Calculated properties

Sn5Ge4Si (Imm2), +2.25% shear strain between [001] and [100] by GFN1-xTB (tight binding) → energy relative to the unstrained cell 1.015 meV/atom, shear stress 0.520 GPa